Calculated properties

| Crystal | Space group | Case | Method | Depth of the valence band maximum below the vacuum level in semilocal DFT [eV] | Electron affinity χ from a semilocal functional [eV] |
|---|---|---|---|---|---|
| Mg3SeS2 | Cc | (010) facet, atoms: as cut | r2SCAN | 5.61 | 1.86 |
| Zn2CaN2 | P-3m1 | (0001) facet | r2SCAN | 3.94 | 2.81 |